Ni<sub>5</sub>Zn<sub>2</sub>B<sub>2</sub> [#64]
functional: r2SCAN
Ni 3d partial density of states at the Fermi level per eV per Ni atom: 0.45
Zn 3d partial density of states at the Fermi level per eV per Zn atom: 0.005
B 2p partial density of states at the Fermi level per eV per B atom: 0.21